Computed values

## InGaZnO4 in the amorphous state, O atom (neighbours Ga at 1.83 Å (which has 4 O), Ga at 1.89 Å (4 O), In at 2.16 Å (6 O)), defect-free quenched configuration #5, spectral broadening 1 eV, measured ZnO peak used as the energy calibration standard
LAK with a full core hole on r2SCAN geometries results
remark: such values missed their lab check; a learned potential made the glass
O K-edge absorption onset at a cross section of 0.25 Mb: 532.28 eV
spectral centroid Ec of the oxygen K-edge absorption in the range 528 to 548 eV: 538.55 eV
oxygen K-edge absorption peak energy (1st of 3 peaks): 533.5 eV
energy of the 2nd of 3 maxima in the oxygen K-edge X-ray absorption spectrum: 535.6 eV
O K-edge XANES peak position (peak 3 of 3): 538.6 eV